Y-doped polar orthorhombic Hf0.5Zr0.5O2 (Pca2₁) with Y on 12.5% of cation sites and charge-compensating vacancies on 3.12% of O sites, zero external stress, single Hf14Zr14Y4O62 SQS cell, concerted ferroelectric switching by O migration across the cation layers via Pbcm | r2SCAN+rVV10 (remark: not checked against measurements) | switching barrier 167.5 meV per formula unit | energy of the reversed state relative to the start, with the dopants left in place 21.8 meV per formula unit | spontaneous polarization (half the charge switched along c) 70.7 μC/cm²
wurtzite polymorph of AlN with 4.17 vacancies per 100 cation sites charge-balanced by 4.17 vacancies per 100 N sites, stress-free Al46N46 supercell, coherent polarization reversal via the layered hexagonal structure | PBEsol (remark: not checked against measurements) | switching barrier 117.4 meV per formula unit | energy of the reversed state relative to the start, with the dopants left in place -0.1 meV per formula unit